Simulation summary

Q: What does r2SCAN-D4/SMD//B3LYP-D4 give for the aqueous cleavage of the Si-O bond of Si(CH3)3-OSiH3 (a cluster model of a low-k organosilicate) by HF with H3PO4 (3 further explicit waters, etchant at 1 mol/L, its parts already together, direct path with no adduct) (remark: this method missed its lab check; the change with temperature is unreliable)?
A: The log10 of the pseudo-first-order Eyring rate constant per bond in s⁻¹ at 80 °C and 1 mol/L preassociated etchant is -2.7 and the log10 of the pseudo-first-order Eyring rate constant per bond in s⁻¹ at 160 °C and 1 mol/L preassociated etchant is -1.7.

Task: estimate the r2SCAN-D4/SMD//B3LYP-D4 result for the aqueous cleavage of the Si-H bond of SiH(SiH3)2-H (a cluster model of silicon) by OH⁻ (3 further explicit waters, etchant at 1 mol/L, associative path) (remark: this method missed its lab check; the change with temperature is unreliable).
Answer: log10 of the Eyring rate constant per bond (s⁻¹) at 80 °C and 1 M etchant 2.0

Q: What does ωB97M-V/C-PCM//B3LYP-D4 give for the attack of aqueous OH⁻ on the SiGe cluster model SiH(GeH₃)(SiH₃)-SiH₃ with cleavage of the Si–Si bond (3 further explicit waters, etchant at 1 mol/L, associative path) (remark: this method missed its lab check; the change with temperature is unreliable)?
A: The log10 of the Eyring rate constant per bond (s⁻¹) at 80 °C and 1 M etchant is 3.9.

Q: What does PBE0-D3(BJ)/SMD//B3LYP-D4 give for the aqueous cleavage of the Hf-O bond of Hf(OH)3-OY(OH)2(H2O) (a cluster model of doped or mixed HfO2) by HF with H3O⁺ (3 further explicit waters, etchant at 1 mol/L, its parts already together, a path on which the metal first binds the new group) (remark: this method missed its lab check; the change with temperature is unreliable; the metal has fewer neighbors than in many solids, so may react far more easily than its film; the metal may hold too few waters; ωB97M-V's barriers on metals are below measured ones; forms with a further bridge, which can be much lower, were left out)?
A: The log10 of the pseudo-first-order Eyring rate constant per bond in s⁻¹ at 80 °C and 1 mol/L preassociated etchant is 7.2.

Task: estimate the ωB97M-V/C-PCM//B3LYP-D4 result for the breaking of the Hf-O bond in a cluster model of HfO₂, Hf(OH)₃-OHf(OH)₃, on reaction with F⁻ in the aqueous phase (1 further explicit water, etchant at 1 mol/L, a path on which the metal first binds the new group) (remark: this method missed its lab check; the change with temperature is unreliable; the metal has fewer neighbors than in many solids, so may react far more easily than its film; the metal may hold too few waters; with so few waters the separated reactants lie too high, so the etchant seems too reactive; ωB97M-V's barriers on metals are below measured ones; forms with a further bridge, which can be much lower, were left out).
Answer: log10 of the Eyring rate constant per bond (s⁻¹) at 80 °C and 1 M etchant 1.1

Task: estimate the LC-ωPBE-D3(BJ)/SMD//B3LYP-D4 result for the aqueous cleavage of the Si-Ge bond of Si(OH)3-GeH3 (a cluster model of SiGe) by F⁻ (3 further explicit waters, etchant at 1 mol/L, associative path) (remark: this method missed its lab check; the change with temperature is unreliable; ωB97M-V's barriers for Ge and SiGe are far above those from measured etch rates).
Answer: log10 of the Eyring rate constant per bond (s⁻¹) at 80 °C and 1 M etchant 3.1

Task: estimate the LC-ωPBE-D3(BJ)/SMD//B3LYP-D4 result for the aqueous cleavage of the Si-O bond of Si(OH)3-OSi(OH)3 (a cluster model of SiO2) by HF with HCl (3 further explicit waters, etchant at 1 mol/L, its parts already together, associative path) (remark: this method missed its lab check; the change with temperature is unreliable).
Answer: log10 of the pseudo-first-order Eyring rate constant per bond in s⁻¹ at 80 °C and 1 mol/L preassociated etchant 3.1

Task: estimate the DLPNO-CCSD(T)/CBS//B3LYP-D4 plus ωB97M-V/SMD solvation result for Si–N bond cleavage in Si(NH₂)₃-NHCH₃ (a cluster model of SiCN) by HF in aqueous solution (3 further explicit waters, etchant at 1 mol/L, associative path) (remark: this method missed its lab check; the change with temperature is unreliable; ωB97M-V's Si-N barriers are far below those from measured etch rates).
Answer: log10 of the Eyring rate constant per bond (s⁻¹) at 80 °C and 1 M etchant 9.0